Calculated properties

- gaseous RuH(CO), name: carbonylhydridoruthenium: ωB97M-V//ωB97X-D3(BJ) (remark: a ground state's spin is unsure) Ru 5s share of the extra electron's orbital in the relaxed anion 52 %, Ru 4d share of the extra electron's orbital in the relaxed anion 45 %, root-mean-square radius of the extra electron's orbital in the relaxed anion 1.8 Å
- gaseous Ru(CO), name: carbonylruthenium: ωB97M-V//ωB97X-D3(BJ) Ru 5s share of the extra electron's orbital in the relaxed anion 74 %, Ru 4d share of the extra electron's orbital in the relaxed anion 24 %, root-mean-square radius of the extra electron's orbital in the relaxed anion 2.3 Å
- gaseous Ru(NMe2), name: (dimethylamido)ruthenium: ωB97M-V//ωB97X-D3(BJ) (remark: spin-contaminated) Ru 5s share of the extra electron's orbital in the relaxed anion 83 %, Ru 4d share of the extra electron's orbital in the relaxed anion 7 %, share of the extra electron's orbital in the relaxed anion that lies outside the free atoms' occupied shells 9 %, root-mean-square radius of the extra electron's orbital in the relaxed anion 2.6 Å
- gaseous Ru(cod), name: (1,5-cyclooctadiene)ruthenium: ωB97M-V//ωB97X-D3(BJ) (remark: more diffuse functions might bind the anion more) Ru 5s share of the extra electron's orbital in the relaxed anion 59 %, C 2s share of the extra electron's orbital in the relaxed anion 4 %, share of the extra electron's orbital in the relaxed anion that lies outside the free atoms' occupied shells 32 %, root-mean-square radius of the extra electron's orbital in the relaxed anion 3.3 Å